DFT results

At the DFT-LDA level, polar orthorhombic (Pca21) Hf0.5Zr0.5O2 with C on 1.56% of the anion sites and compensating vacancies on 1.56% of the O sites (stress-free, one quasi-random Hf16Zr16CO62 cell, lowest unconstrained path found for polarization reversal in 32 formula units) (remark: not checked against measurements) shows a barrier height for polarization switching of 26.6 meV per formula unit.
At the r2SCAN meta-GGA level, In-doped wurtzite GaN with In on 8.33% of cation sites ((0001) film, +1% biaxial strain, Ga44In4N48 SQS cell, homogeneous polarization switching via the h-BN-like structure) (remark: not checked against measurements) shows a barrier height for polarization switching of 513.2 meV per formula unit, a total energy change on polarization reversal with the dopant configuration frozen of 0.0 meV per formula unit and a spontaneous polarization Ps (half the switched charge along c) of 127.0 μC/cm2.